Calculated properties

| Crystal | Space group | Case | Method | Remark | Result |
|---|---|---|---|---|---|
| Ge vacancy near the SiO<sub>2</sub>/Si<sub>0.75</sub>Ge<sub>0.25</sub>(001) interface (Si<sub>0.75</sub>Ge<sub>0.25</sub> strained to Si) | - | 2.1 Å into the Si0.75Ge0.25 from interface 1, at a site bonded to 1 Ge + 3 Si, Fermi level at the VBM of Si0.75Ge0.25, against Ge | r²SCAN | one site in one model; a lower state of another sort isn't counted; not checked against measurements | ΔH<sub>f</sub> (q = -1) 2.40 eV |
| beta-Si3N4 | P63/m | Al on Si's site next to Si on N's site, charge +2, on the N site with 3 Si at 1.73 Å, atom: Si with 2 N at 1.92 to 1.98 Å and 2 Si at 2.25 to 2.33 Å, part of the defect | PBEsol ΔSCF on r2SCAN geometries | such values missed their lab check; the frozen core may make Si's shifts 10 to 20% too large | Si 2p core-level shift relative to the perfect crystal 0.29 eV |
| gaseous SiH2(iBu) | - | name: dihydrido(isobutyl)silicon | binary-encounter-Bethe (BEB) theory on Hartree-Fock orbitals with an ωB97M-V threshold | not checked against measurements | total electron-impact ionization cross section Q<sub>ion</sub>(50 eV) 14.2 Å²; total electron-impact ionization cross section Q<sub>ion</sub>(70 eV) 14.8 Å²; total electron-impact ionization cross section Q<sub>ion</sub>(100 eV) 14.2 Å²; total electron-impact ionization cross section Q<sub>ion</sub>(200 eV) 11.0 Å²; total electron-impact ionization cross section Q<sub>ion</sub>(500 eV) 6.29 Å²; total electron-impact ionization cross section Q<sub>ion</sub>(1000 eV) 3.78 Å² |
| aqueous-phase conversion of [Cu(C<sub>2</sub>O<sub>4</sub>)(H<sub>2</sub>O)]⁻ to [Cu(C<sub>2</sub>O<sub>4</sub>)(OH)]²⁻ with release of H⁺ | - | ligand, in any protonation state: oxalate | r2SCAN-D4/SMD//B3LYP-D4 with no outer waters and a literature proton hydration energy | the same calculation in ωB97M-V/SMD missed its lab check; the method's mean absolute error on like measurements is 4.0 log units | pKa value at 25 °C 10.1 |
| low quartz (SiO<sub>2</sub>) | - | defect pair of the lithium interstitial and oxygen-site nitrogen (Li<sub>i</sub>–N<sub>O</sub>), charge +1, C1 symmetry, atom: the defect's N, with 2 Si and 1 Li as neighbours | r²SCAN | - | Einstein wavenumber ν̃_E in the stiffest direction with the remaining atoms held fixed 943 cm^-1; middle principal Einstein frequency of the atom with the rest of the lattice held fixed 494 cm^-1; Einstein wavenumber along the softest principal axis (all other atoms fixed) 373 cm^-1 |
| loss of one Cl atom from adsorbed MoCl<sub>4</sub> to the Mo(110) surface, leaving MoCl<sub>3</sub>* and Cl*, at a zinc precoverage of 14.3 atoms per nm² | - | lateral cell area: 1.12 nm² | harmonic transition-state theory on r2SCAN+rVV10//rev-vdW-DF2 | the same calculation in rev-vdW-DF2 missed its lab check on clean surfaces' barriers; may be too fast, as any rise to the separated fragments isn't counted | 200 °C forward rate constant, log10(k/s⁻¹) 2.4; 300 °C forward rate constant, log10(k/s⁻¹) 4.2; 400 °C forward rate constant, log10(k/s⁻¹) 5.6; common logarithm of the reaction probability per molecule striking the surface from the gas at 300 °C 0.0 |
| polar orthorhombic (Pca2_1) ZrO<sub>2</sub>, La on 3.12% of cation sites, Gd on 3.12% of cation sites, compensating O vacancies on 1.56% of O sites | - | mechanically free, single SQS configuration Zr<sub>30</sub>LaGdO<sub>63</sub>, uniform polarization flip, spacer layers turn polar and polar layers turn into spacers | r²SCAN | the same calculation in r2SCAN+rVV10 missed its lab check; real films switch at far lower fields | intrinsic coercive field for forward switching, from the steepest slope of the energy path 7.6 MV/cm; intrinsic E<sub>c</sub> from the steepest slope of the path (backward) 6.6 MV/cm |
| a-Al<sub>2</sub>O<sub>3</sub> (7.2 OH/nm²) | - | surface O atom (bonded to 2 H and Al; donating an H bond to O; level with the adsorbate-free surface's top heavy atom) beside reacted CF3COOH (split into C2F3O2 (on Al) and H (on O)), adsorption density 0.90 nm⁻² | HSE06 ΔSCF on r2SCAN+rVV10 geometries | its lab check passed, but had no case like this; one small patch, and a learned potential made the glass; the surface is metastable, as it has a lower form; other products may be lower | O 1s binding energy (referenced to the vacuum level of the adsorbate-free surface, calibrated to one measured line) 540.08 eV; ΔE<sub>B</sub>(O 1s) relative to the substrate line 4.09 eV |